Compound & System & Method & Remark & +1/0 thermodynamic transition level with respect to the VBM of bixbyite In$_2$O$_3$ [eV] \\
\hline
O vacancy in the near-interface region of amorphous Al$_2$O$_3$ on (001)-oriented bixbyite In$_2$O$_3$ & in the amorphous Al$_2$O$_3$, 5.2 Å away from interface 1 & HISS & one site in one model; one charge is only metastable; the defect moves or rebonds away from this site; the same calculation in HSE06 missed its lab check & 4.90 \\